Task: estimate the rVV10 result for beta-HfNBr (remark: without LO-TO splitting).
Answer: top optical phonon 578 cm-1

Q: What does hybrid DFT (HSE06) give for RhSbSe [P213] (at 10 GPa)?
A: The calculated band gap is 1.30 eV.

Task: estimate the GFN1-xTB (tight binding) result for InGa4P5 [R3m].
Answer: lowest optical phonon at the zone centre (negative if imaginary) 42.84 cm⁻¹

Q: What does PET-OMat-S (machine-learned potential) give for AlRhH6 [R-3m]?
A: The volume is 6.9 Å³/atom.

Q: What does GFN1-xTB (tight binding) give for rhombohedral MoS2 (+1.2% shear strain between [1-100] and [0001]) (remark: doubtful: it relaxed to a cell whose proportions differ from the given one's by over 8%)?
A: The lowest optical phonon at the zone centre (negative if imaginary) is 239.7 cm⁻¹.

Task: estimate the DFT (r2SCAN) result for Cu3Ag5 [P4/mmm] (-0.75% uniaxial strain along [110]).
Answer: calculated band gap 0.00 eV

Task: estimate the MEAM (force field) result for A15 PtV3 (+1.6% biaxial strain in the (001) plane).
Answer: lowest optical phonon at the zone centre (negative if imaginary) 100.6 cm⁻¹

Task: estimate the PET-OMat-S (machine-learned potential) result for In2AuBaSi [I4mm].
Answer: energy of formation -0.46 eV/atom